DFT results

[RPBE//r2SCAN+rVV10] β-Si3N4(0001) slab with 6.0 NH2 and 6.0 NH surface sites per nm², reaction N-SiH2(NHtBu)* + N → N-SiH(NHtBu)* + NH (hydrogen abstraction by a radical; following N-H* + SiH2(NHtBu)2 → N-SiH2(NHtBu)* + tBuNH2; the grafted Si is bonded to one NH of the surface), lateral cell size 1.50 nm² (remark: not checked against measurements): reaction energy (from the separated reactants to the separated products) = 0.10 eV, reaction energy (from the separated reactants to the separated products, at the best site found) = -0.15 eV, reaction energy (from the separated reactants to the adsorbed products, before desorption) = 0.04 eV, desorption energy of the gaseous product = 0.06 eV
[RPBE//rev-vdW-DF2] reaction Sc(cyclo[C(CH2)CHCHCHCH])* → Sc* + cyclo[C(CH2)CHCHCHCH]* on Sc/Si-terminated ScSi(010) (axes c < a < b) (remark: this method puts whole depositions too far uphill): reaction energy (each species adsorbed separately) = 1.17 eV
[DD-r2SCAN] 4H-SiC, V_{C}-S_{C} associate, hk configuration on C sites, total magnetic moment 0 μ_B for q = +2 and 1 μ_B for q = +1 (remark: such values missed their lab check): emission width at 0 K (electron capture at charge +2) = 0.38 eV, emission width at 0 K (hole capture at charge +1) = 0.36 eV
[rev-vdW-DF2] elementary step CH2* + O* → CH* + OH* on Ir(100) (remark: this method missed its lab check; a lower minimum lies just before the saddle): activation barrier from the separately adsorbed reactants = 0.53 eV